1. Al₄InGaSe₆, ultrathin sheet: DFT-PBEsol (remark: doubtful) IP 5.9 eV
2. Al2NP [P3m1], (11-20) surface, 5.2 Å film: DFT-HSE06 IP 5.9 eV
3. InGaSbAs [No. 156], (11-20) facet, 4.3 Å thick film: DFT (LDA) IP 5.3 eV
4. ferroelectric LiNbO3 [R3c], (11-20) surface, 5.1 Å film: optB86b-vdW IP 6.8 eV